Crystal & Space group & System & Method & Remark & Result \\
\hline
amorphous oxide with a metal composition of In:Ga:Zn = 10:1:1 & - & O atom (bonded to 4 In; 3.05 Å from the defect) at interstitial H (charge -1; as a hydroxyl; nearest metals In at 2.4 Å, In at 2.5 Å, In at 2.6 Å, In at 2.9 Å and In at 3.1 Å) & HSE06 on r2SCAN geometries & such values missed their lab check; a learned potential made the glass; it may ionize in a larger cell; metals trap two of the electrons, and in HSE06 such forms are almost never as stable as charge +1; the sign means little, as η is near 1 & ¹⁷O quadrupolar coupling constant C_Q -1.28 MHz \\
indium phosphide & - & Gd at the In position, neutral defects at 1e20 cm⁻³ & PBEsol (partly with r2SCAN force constants) + T-matrix and Boltzmann transport & the same calculation in r2SCAN missed its lab check & average inverse relaxation time for phonon-defect scattering at 0.5 THz (force-constant change ΔK only) 0.20 ns⁻¹; average inverse relaxation time for phonon-defect scattering at 1 THz (force-constant change ΔK only) 6.4 ns⁻¹; average inverse relaxation time for phonon-defect scattering at 1.5 THz (force-constant change ΔK only) 81 ns⁻¹; average inverse relaxation time for phonon-defect scattering at 2 THz (force-constant change ΔK only) 38 ns⁻¹; average inverse relaxation time for phonon-defect scattering at 3 THz (force-constant change ΔK only) 1.5 ns⁻¹ \\
HfCl$_{4}$···cyclo[OSiH$_{2}$OSiH$_{2}$] reactant complex leading to Hf(OSiH$_{2}$OSiH$_{2}$Cl)Cl$_{3}$ in the gas phase & - & singlet; second reactant: a molecular model of a siloxane ring of two Si; surface modeled: silica & PW6B95-D3(BJ)//ωB97X-D3(BJ) & not checked against measurements & H − H(separated reactants) at 298 K -86.9 kJ mol⁻¹ \\
Ru (hcp) sigma-7 (21$\bar{3}$0)[0001] symmetric tilt boundary containing N & - & solute coverage of one atom per 0.61 nm² & PBEsol & only its sign in r2SCAN was checked against measurements; a lower, rearranged form isn't counted; the host has moments that may be an artifact & Rice-Wang strengthening energy per solute atom (positive = strengthening, negative = embrittling), solute in its most stable site on either fracture surface -1.07 eV \\
SnO2 (P42/mnm) with Si on 2.08% of the Sn sites (5.7×10²⁰ cm⁻³) & - & periodic array of neutral dopants, at the undoped r2SCAN lattice, no spin-orbit coupling & r2SCAN & not checked against measurements & free-carrier-to-dopant ratio n$_{free}$/N$_{dop}$ (carriers in host bands) 0.00 \\
HCl(ads) → Cl(ads) + H(ads) on Mo(110) with 8.0 Cl atoms per nm² preadsorbed & - & A = 1.12 nm² & harmonic transition-state theory on rev-vdW-DF2 & this method missed its lab check on clean surfaces' barriers; the layer rearranges into a higher form than its reference, and a lower one may exist; any barrier to entering the layer is left out; the saddle is mainly another motion than the bond's breaking & log10 of the reactive sticking probability at 300 °C, assuming no blocking by the layer -4.1 \\
reduced-density amorphous InGaZnO$_{4}$ (ρ = 5.24 g cm⁻³) & - & O atom (bonded to 2 In and 2 Zn; 3.34 Å from the defect) at interstitial H (charge -1; as a hydroxyl; nearest metals Ga at 2.4 Å, Zn at 2.8 Å, In at 2.9 Å, Ga at 3.0 Å and Ga at 3.2 Å) & r2SCAN & such values missed their lab check; a learned potential made the glass; it may ionize in a larger cell; metals trap two of the electrons, and in HSE06 such forms are almost never as stable as charge +1; includes a lasting rearrangement of the glass & ¹⁷O quadrupolar coupling constant C_Q 2.58 MHz; quadrupolar asymmetry parameter η$_{Q}$ 0.62 \\
gas-phase dissociative electron attachment e⁻ + ZrCp(OH)3 → Zr(OH)3⁻ + Cp & - & - & r2SCAN-D4//ωB97X-D3(BJ) & not checked against measurements & thermodynamic threshold energy at 0 K 3.60 eV \\
C14 Laves phase KAu$_{2}$ & P6$_{3}$/mmc & cell and coordinates from the r²SCAN meta-GGA & r2SCAN with spin–orbit coupling & - & Sharvin conductance per unit area through the (0001) plane 0.303 ×10¹⁵ S/m²; Sharvin conductance per unit area through the (10$\bar{1}$0) plane 0.326 ×10¹⁵ S/m²; Sharvin conductance per unit area through the (11$\bar{2}$0) plane 0.342 ×10¹⁵ S/m²; Sharvin conductance per unit area through the (10$\bar{1}$1) plane 0.369 ×10¹⁵ S/m² \\
the gas-phase reaction GeF4 + H2O → GeF3(OH) + HF & - & - & CCSD(T)//PBE0-D3(BJ) & not checked against measurements; the barrier from the reactants' complex may be much higher & single-step enthalpy of the transition state relative to separated reactants at 298 K 56.8 kJ mol⁻¹ \\
electron-induced dipolar dissociation of gaseous Fe(PF$_{3}$)$_{3}$ into Fe(PF$_{3}$)$_{2}$⁺ and PF$_{3}$⁻ & - & - & ωB97M-V//ωB97X-D3(BJ) & not checked against measurements & thermodynamic threshold energy at 0 K 7.97 eV \\
gaseous PCl2(SMe)⁻ & - & doublet, anion of: dichloro(methanethiolato)phosphine & ωB97X-D3(BJ) & - & smallest phosphorus–chlorine internuclear separation (central atom to ligand) 2.334 angstrom; longest P(center)–Cl(ligand) distance 2.410 angstrom; P–S interatomic distance 2.112 angstrom; Cl–P–Cl angle 174 deg; minimum bond angle θ(Cl–P–S) 84 deg; max. bond angle Cl-P-S 97 deg \\